Within ωB97M-V/SMD//B3LYP-D4 with no outer waters, [CuF3(H2O)3] in aqueous solution (triplet state, octahedral geometry) is found to have a q_IAO(Cu) of 1.83 e, a mean q_IAO per F ligand of -0.72 e, an average IAO charge per water ligand of 0.11 e, a q_IAO(most positive H) of 0.441 e and a Cu atomic spin density of 1.15.
Within ωB97M-V/SMD//B3LYP-D4 with no outer waters, [Cu(C2H3O2)3]²⁻(aq) (distorted T-shaped, singlet, ligand bound by 3 carboxyl O; ligand, in any protonation state: acetate) is found to have a q_IAO(Cu) of 0.67 e and a mean intrinsic atomic orbital charge per acetate ligand of -0.89 e.
aqueous-phase [CuI2(H2O)]− (distorted trigonal planar, singlet) was studied in ωB97M-V/SMD//B3LYP-D4 with no outer waters, where its q_IAO(Cu) equals 0.52 e, its mean q_IAO per I ligand equals -0.78 e, its intrinsic atomic orbital (IAO) charge of the aqua ligand equals 0.03 e and its q_IAO(most positive H) equals 0.421 e.
[Cu(C6H5O)(H2O)] in aqueous solution (linear, singlet, ligand bound by 1 phenolic O; ligand, in any protonation state: phenolate) was studied in ωB97M-V/SMD//B3LYP-D4 with no outer waters, where its q_IAO(Cu) equals 0.72 e, its intrinsic atomic orbital charge on the phenolate ligand equals -0.83 e, its intrinsic atomic orbital (IAO) charge of the aqua ligand equals 0.11 e and its q_IAO(most positive H) equals 0.446 e.